{"compound": "triclinic KSnSO4F", "space_group": "P-1", "method": "r²SCAN+rVV10, averaged at 300 K", "mean hole effective mass mh* [mₑ]": 1.28}